| crystal | symmetry | case | method | result |
|---|---|---|---|---|
| orthorhombic MgLa2Sn8 | Cmmm | - | hybrid DFT (HSE06) | DOS within ~0.4 eV of E_F 0.443 states/eV per atom |
| Y5Ge3 | P63/mcm | Al substituting for Ge, 1 in 12 | r2SCAN+rVV10 | DOS within ~0.4 eV of E_F 0.536 states/eV per atom |
| monoclinic Ti5PdSb2 | C2/c | niobium on the titanium site (6-fold site), substituted fraction x = 1/20 | r2SCAN+SOC | DOS within ~0.4 eV of E_F 1.074 states/eV per atom |
| Hf2ZrSn2Se10 | P-1 | neutral Sn vacancy, 30-atom cell | rVV10 | DOS within ~0.4 eV of E_F 0.442 states/eV per atom |
| Y9In3N2 | P-3m1 | Cl substituting for N, 1 in 4 | HISS | DOS within ~0.4 eV of E_F 0.652 states/eV per atom |
| tetragonal VAu | P4/nmm | neutral gold vacancy, 32-site supercell | r2SCAN+rVV10 | DOS within ~0.4 eV of E_F 1.047 states/eV per atom |
| Ba5Pt2In | Fmmm | neutral Ba vacancy (14-fold site), 32-atom cell | hybrid DFT (HSE06) | DOS within ~0.4 eV of E_F 0.572 states/eV per atom |
| tetragonal Ca4Mg3 | I4/mmm | - | GAM | DOS within ~0.4 eV of E_F 0.799 states/eV per atom |
| Pt2Co2SiGe | P4mm | Ga substituting for Si, 1 in 4 | mBEEF | DOS within ~0.4 eV of E_F 0.445 states/eV per atom; spin polarization near E_F -54.91 %; total magnetization of the cell 8.16 μ_B; largest atomic spin magnetic moment 1.468 μ_B |
| tetragonal La4AlInO | I4mm | - | hybrid DFT (HSE06) | DOS within ~0.4 eV of E_F 0.509 states/eV per atom; Voigt–Reuss–Hill shear modulus 27.80 GPa; Hill-averaged Young's modulus 71.17 GPa; ω_max(Γ) of the simulation cell 328.5 1/cm; ΔE_mix vs. I4/mmm La4Al2O and I4/mmm La4In2O -6.821 meV/atom; Hill-averaged Poisson ratio 0.280 |
| NiTa2Se6 | - | phosphorus on the selenium site (site 2 of 3) in a sheet, substituted fraction x = 1/18 | DFT-PBEsol | DOS within ~0.4 eV of E_F 0.318 states/eV per atom |
| monoclinic CoRuCu10 | Cm | - | DFT (LDA) | DOS within ~0.4 eV of E_F 0.680 states/eV per atom; spin polarization near E_F -16.63 %; largest atomic spin magnetic moment 1.287 μ_B |
| Pt8Au | I4/mmm | - | DFT (r2SCAN) | DOS within ~0.4 eV of E_F 1.413 states/eV per atom |
| orthorhombic Fe5Ni3B4 | Amm2 | - | DFT (r2SCAN) | DOS within ~0.4 eV of E_F 0.543 states/eV per atom; spin polarization near E_F -53.21 %; largest atomic spin magnetic moment 2.681 μ_B |
| triclinic TaMo11Ir4 | P1 | intermediate pair | optPBE-vdW | DOS within ~0.4 eV of E_F 1.034 states/eV per atom |
| β-Mn-type Mo3Al2C | - | chromium on the molybdenum site, substituted fraction x = 1/12 | DFT (r2SCAN) | DOS within ~0.4 eV of E_F 0.573 states/eV per atom; spin polarization near E_F 6.83 %; total magnetization of the cell 2.423 μ_B; largest atomic spin magnetic moment 2.381 μ_B |